Simulation summary

α-cristobalite SiO2(101) with 4.9 single silanols per nm², band of the O-H stretch of OH bonded to Ge (one mode per cell) at the reacting site before the step Ge-O-H* + HfCl4 → Ge-O-HfCl3* + HCl (earlier: GeCl4 binds at O-H and loses Cl as HCl, then H2O replaces the grafted group's Cl with OH, releasing HCl (three times)), 1.6 nm² cell; rev-vdW-DF2 (remark: not checked against measurements); infrared intensity (per cell, field normal to the surface): 61 km/mol